Computed values

## K2Na2PbO4 (C2/m)
rSCAN results
remark: doubtful: it includes the strain energy of another functional's geometry
formation energy: -1.43 eV per atom

## AcZn$_2$VN$_4$ (actinium zinc vanadium nitride) (I-42m), -1% axial strain in the [001] direction
PBEsol results
lowest optical phonon at the zone centre (negative if imaginary): 134.1 cm⁻¹
mean electronic relative permittivity: 9.407
long-wavelength refractive index (mean over directions): 3.067

## La4SnSeS2 (I-4m2)
PBEsol results
density of states within about 0.4 eV of the Fermi level: 0.468 states/eV per atom
shear modulus (Hill average): 37.49 GPa
Young's modulus (Hill average): 95.73 GPa
highest zone-centre vibration of the computed cell: 261.5 cm⁻¹
energy of mixing from La4SnSe3 and La4SnS3 in the I4/mmm structure: 0.726 meV/atom
Poisson's ratio (Hill average): 0.277

## LaYIn$_2$Sc$_4$Te$_4$ (I4mm)
PBEsol results
density of states within about 0.4 eV of the Fermi level: 0.915 states/eV per atom
highest zone-centre vibration of the computed cell: 263.6 cm⁻¹